DFT results

compound & space group & theory & result \\
\hline
Ba3Al2N4 & C2/c & r²SCAN & centroid of the Ba-projected phonon DOS 95 cm-1; centroid of the Al-projected phonon DOS 404 cm-1; centroid of the N-projected phonon DOS 424 cm-1 \\
PbZrO4 & I41md & r²SCAN & centroid of the Pb-projected phonon DOS 135 cm-1; centroid of the Zr-projected phonon DOS 200 cm-1; centroid of the O-projected phonon DOS 395 cm-1 \\
orthoferrite samarium ferrite & Pnma, no. 62 & r²SCAN+U & centroid of the Sm-projected phonon DOS 134 cm-1; centroid of the Fe-projected phonon DOS 259 cm-1; centroid of the O-projected phonon DOS 408 cm-1 \\
hexagonal KSnSb & P6$_{3}$mc, no. 186 & r²SCAN+rVV10 & centroid of the K-projected phonon DOS 103 cm-1; centroid of the Sn-projected phonon DOS 105 cm-1; centroid of the Sb-projected phonon DOS 106 cm-1 \\
monoclinic Ca$_{2}$SnO$_{2}$S$_{2}$ & C2/m, no. 12 & r²SCAN & centroid of the Ca-projected phonon DOS 198 cm-1; centroid of the Sn-projected phonon DOS 163 cm-1; centroid of the O-projected phonon DOS 421 cm-1; centroid of the S-projected phonon DOS 206 cm-1 \\
B2 ruthenium monosilicide & - & r²SCAN & centroid of the Ru-projected phonon DOS 201 cm-1; centroid of the Si-projected phonon DOS 301 cm-1 \\
triclinic Nb$_{2}$S$_{9}$ & P$\bar{1}$, no. 2 & r²SCAN+rVV10 & centroid of the Nb-projected phonon DOS 238 cm-1; centroid of the S-projected phonon DOS 264 cm-1 \\
trigonal thulium oxysulfide & P$\bar{3}$m1, no. 164 & r²SCAN & centroid of the Tm-projected phonon DOS 139 cm-1; centroid of the O-projected phonon DOS 439 cm-1; centroid of the S-projected phonon DOS 253 cm-1 \\
rhombohedral CeCr(BO$_{3}$)$_{2}$ & R$\bar{3}$, no. 148 & r²SCAN+U & centroid of the Ce-projected phonon DOS 116 cm-1; centroid of the Cr-projected phonon DOS 320 cm-1; centroid of the B-projected phonon DOS 896 cm-1; centroid of the O-projected phonon DOS 501 cm-1 \\
antiperovskite potassium auride oxide & - & r²SCAN+rVV10 & centroid of the K-projected phonon DOS 105 cm-1; centroid of the Au-projected phonon DOS 35 cm-1; centroid of the O-projected phonon DOS 264 cm-1 \\
triclinic ZnGa$_{2}$SeS$_{3}$ & P1, no. 1 & r²SCAN & centroid of the Zn-projected phonon DOS 146 cm-1; centroid of the Ga-projected phonon DOS 183 cm-1; centroid of the Se-projected phonon DOS 161 cm-1; centroid of the S-projected phonon DOS 266 cm-1 \\
tetragonal Na$_{5}$Nd$_{4}$Si$_{4}$O$_{16}$F & I$\bar{4}$, no. 82 & r²SCAN & centroid of the Na-projected phonon DOS 150 cm-1; centroid of the Nd-projected phonon DOS 151 cm-1; centroid of the Si-projected phonon DOS 594 cm-1; centroid of the O-projected phonon DOS 457 cm-1; centroid of the F-projected phonon DOS 242 cm-1 \\
MgAgAs-type ScAuSn & - & r²SCAN & centroid of the Sc-projected phonon DOS 207 cm-1; centroid of the Au-projected phonon DOS 99 cm-1; centroid of the Sn-projected phonon DOS 133 cm-1 \\
monoclinic Ta$_{12}$O$_{29}$ & C2/m, no. 12 & r²SCAN & first moment of the normalized phonon density of states 367 cm-1; Debye temperature from the mean phonon frequency 704 K; largest gap in the phonon spectrum 24 cm-1; phonon zero-point energy E$_{ZP}$ 68.3 meV/atom; c$_{v}$ at 298 K 0.294 J g⁻¹ K⁻¹ \\
orthorhombic NbCoP & Pnma, no. 62 & r²SCAN & centroid of the Nb-projected phonon DOS 190 cm-1; centroid of the Co-projected phonon DOS 220 cm-1; centroid of the P-projected phonon DOS 351 cm-1 \\
K2NiF4-type K$_{2}$MgF$_{4}$ & - & r²SCAN & centroid of the K-projected phonon DOS 140 cm-1; centroid of the Mg-projected phonon DOS 362 cm-1; centroid of the F-projected phonon DOS 256 cm-1 \\
monoclinic MnPtSe$_{4}$ & C2/m, no. 12 & r²SCAN+rVV10 & centroid of the Mn-projected phonon DOS 209 cm-1; centroid of the Pt-projected phonon DOS 137 cm-1; centroid of the Se-projected phonon DOS 157 cm-1 \\
orthorhombic La$_{2}$CuAlS$_{5}$ & Cmc2$_{1}$, no. 36 & r²SCAN & centroid of the La-projected phonon DOS 111 cm-1; centroid of the Cu-projected phonon DOS 128 cm-1; centroid of the Al-projected phonon DOS 281 cm-1; centroid of the S-projected phonon DOS 236 cm-1 \\
tetragonal Mn$_{2}$GaGe & I4mm, no. 107 & r²SCAN & centroid of the Mn-projected phonon DOS 181 cm-1; centroid of the Ga-projected phonon DOS 146 cm-1; centroid of the Ge-projected phonon DOS 151 cm-1 \\
trigonal FeTi$_{3}$S$_{6}$ & P$\bar{3}$1c, no. 163 & r²SCAN & first moment of the normalized phonon density of states 223 cm-1; Debye temperature from the mean phonon frequency 428 K; largest gap in the phonon spectrum 0 cm-1; phonon zero-point energy E$_{ZP}$ 41.5 meV/atom; c$_{v}$ at 298 K 0.571 J g⁻¹ K⁻¹ \\
hexagonal YPt$_{2}$B & P6$_{2}$22, no. 180 & r²SCAN & centroid of the Y-projected phonon DOS 148 cm-1; centroid of the Pt-projected phonon DOS 105 cm-1; centroid of the B-projected phonon DOS 543 cm-1 \\
trigonal BaNiTeO$_{6}$ & P312, no. 149 & r²SCAN+U & centroid of the Ba-projected phonon DOS 96 cm-1; centroid of the Ni-projected phonon DOS 360 cm-1; centroid of the Te-projected phonon DOS 250 cm-1; centroid of the O-projected phonon DOS 466 cm-1 \\
orthorhombic Ba$_{2}$Sc$_{2}$O$_{5}$ & Pbam, no. 55 & r²SCAN & centroid of the Ba-projected phonon DOS 106 cm-1; centroid of the Sc-projected phonon DOS 305 cm-1; centroid of the O-projected phonon DOS 354 cm-1 \\
monoclinic Mn$_{2}$TiSe$_{4}$ & Cm, no. 8 & r²SCAN & centroid of the Mn-projected phonon DOS 136 cm-1; centroid of the Ti-projected phonon DOS 173 cm-1; centroid of the Se-projected phonon DOS 138 cm-1 \\
triclinic BaVF$_{6}$ & P$\bar{1}$, no. 2 & r²SCAN+U & centroid of the Ba-projected phonon DOS 88 cm-1; centroid of the V-projected phonon DOS 369 cm-1; centroid of the F-projected phonon DOS 281 cm-1 \\
hexagonal K$_{6}$CdO$_{4}$ & P6$_{3}$mc, no. 186 & r²SCAN & centroid of the K-projected phonon DOS 134 cm-1; centroid of the Cd-projected phonon DOS 128 cm-1; centroid of the O-projected phonon DOS 267 cm-1 \\
CaCuO2 & P4/mmm & r²SCAN & first moment of the normalized phonon density of states 293 cm-1; Debye temperature from the mean phonon frequency 562 K; largest gap in the phonon spectrum 0 cm-1; phonon zero-point energy E$_{ZP}$ 54.5 meV/atom; c$_{v}$ at 298 K 0.613 J g⁻¹ K⁻¹ \\
hexagonal Rb$_{3}$Se$_{2}$S & P$\bar{6}$2m, no. 189 & r²SCAN+rVV10 & centroid of the Rb-projected phonon DOS 76 cm-1; centroid of the Se-projected phonon DOS 107 cm-1; centroid of the S-projected phonon DOS 182 cm-1 \\
rhombohedral Ga$_{3}$AlO$_{6}$ & R$\bar{3}$, no. 148 & r²SCAN & centroid of the Ga-projected phonon DOS 241 cm-1; centroid of the Al-projected phonon DOS 411 cm-1; centroid of the O-projected phonon DOS 501 cm-1 \\
cubic Laves phase SrPt$_{2}$ & - & r²SCAN & centroid of the Sr-projected phonon DOS 126 cm-1; centroid of the Pt-projected phonon DOS 104 cm-1 \\
triclinic NaSrP$_{3}$O$_{9}$ & P$\bar{1}$, no. 2 & r²SCAN & centroid of the Na-projected phonon DOS 190 cm-1; centroid of the Sr-projected phonon DOS 138 cm-1; centroid of the P-projected phonon DOS 639 cm-1; centroid of the O-projected phonon DOS 521 cm-1 \\
full-Heusler ScPd$_{2}$Sn & - & r²SCAN & centroid of the Sc-projected phonon DOS 199 cm-1; centroid of the Pd-projected phonon DOS 84 cm-1; centroid of the Sn-projected phonon DOS 125 cm-1 \\